DFT results

Calculations on CrTaS4 (space group P-6m2) with LDA (remark: doubtful: a missing or small moment may come from starting with too little spin, or none) yield a density of states within about 0.2 eV of the Fermi level of 0.435 states/eV per atom.